Calculations on Fe at the Σ5 (310)[001] symmetric tilt grain boundary in fcc Cu (substituting for Cu 3.3 Å from the boundary plane, one solute atom per 0.81 nm²) with r²SCAN (remark: this method missed its lab check) yield an E_seg relative to a substitutional site in bulk Cu (negative if bound) of -0.03 eV.